Crystal & Space group & Method & Remark & Energy of mixing from MnRuP4 and MnRuBi4 in the P2/m structure [meV/atom] \\
\hline
MnRuBi2P2 & Pm & SCAN & doubtful: it includes the strain energy of another functional's geometry & 91.15 \\